Calculated properties

With r²SCAN, we obtain for the (100) CoNi$_{3}$Cu$_{2}$ surface (Pmn2$_{1}$, #31) (film thickness 4.9 Å) a work function φ of 4.36 eV.